the platinum vanadium oxide PtV3O9 [C2/c] was studied in r²SCAN, where its energy of formation equals -2.06 eV/atom.
Within r²SCAN, the Sc-Al compound Sc7Al3 [Immm] is found to have an energy of formation of -0.33 eV/atom.